Q: What does detailed balance with unit sticking on rev-vdW-DF2 give for RhF5 adsorbed on Si-terminated MnP-type RhSi(011) (axes b < a < c) (remark: this method missed its lab check on binding energies)?
A: The desorption rate constant at 200 °C, log10(k/s⁻¹) is -53.0, the desorption rate constant at 300 °C, log10(k/s⁻¹) is -40.6 and the desorption rate constant at 400 °C, log10(k/s⁻¹) is -32.0.

Task: estimate the rev-vdW-DF2 result for the elementary step CHCHC(CCH)CHC* + * → CHCC(CH)CHC* + CH* on Ru(10-15).
Answer: dTS(C–C) of the breaking bond 2.02 Å, rigid-slab imaginary frequency at the first-order saddle point, given as a positive number 336 cm^-1, net Bader charge of the adsorbate at the transition state -1.78 e and change in forward activation energy on including zero-point energy -0.14 eV

Q: What does PBEsol on rescaled r²SCAN geometries give for a free-standing [100] nanowire (d = 1.06 nm) of Nb (niobium) (Im-3m) (16 atoms per period) (remark: run without spin, though it may be magnetic)?
A: The N(EF) is 1.39 states/(eV atom).

Task: estimate the DFT (PBEsol) result for the band of the Mo-Cl stretch of Cl bonded to Mo (mixed with the wag of NH2 bonded to Si; 2 modes per cell) at the reacting site after the step N-H* + MoO2Cl2 → N-MoO2Cl* + HCl on Si(100)-(2×1), with one NH2 and one H on each dimer, and every NH2 on the same side of the row (1.2 nm² cell) (remark: the product may have lower forms).
Answer: average length of the bonds undergoing the stretching vibration 2.269 Å